First-principles data

When a single Cl adatom on Mo(211) is calculated with PBEsol (remark: not checked against measurements), the adsorption energy from the free atom (negative if bound) is -4.860 eV.